Simulation summary

crystal, symmetry, theory, remark, E_f [eV per atom]
hexagonal WC2, P6_222, PBE, -, 1.2
tetragonal lead ferrotantalate (Pb2FeTaO6), P4/mmm, PBE, -, -1.8
tetragonal W4PCl, P4mm, PET-OMAD-S (machine-learned potential), doubtful: it includes the strain energy of another functional's geometry, 0.1
RuNiSi4, R-3m, vdW-DF-cx, doubtful: it includes the strain energy of another functional's geometry, -0.3